At the HSE12s level, the (100) surface of LaAg2Al2 [I4/mmm] (6.7 Å film) shows a computed E_gap of 0.00 eV.

According to HISS, Pd6ZnIn5 [C2/m] has a computed E_gap of 0.00 eV.

According to hybrid DFT (HSE06), a (100)-oriented MgZn₂Te₃ surface [I4̄m2] (t_film = 4.4 Å) has a computed E_gap of 3.20 eV.

According to hybrid DFT (HSE06), Rh₅Pt₃ [P4/mmm] has a computed E_gap of 0.00 eV.

At the hybrid DFT (HSE06) level, a (101)-oriented Nb₂PdSi₂ surface [P4/mbm] (t_film = 12.7 Å) shows a computed E_gap of 0.00 eV.

According to hybrid DFT (HSE06), a (112̄0)-oriented CoAg₂Al₂ surface [R3m] (t_film = 4.2 Å) has a computed E_gap of 0.00 eV.

At the HISS level, a (010)-oriented TiTa surface [Cmmm] (t_film = 8.0 Å) shows a computed E_gap of 0.00 eV.

According to EV93, CoPSe (cobalt phosphoselenide) [P2₁3] has a computed E_gap of 0.90 eV.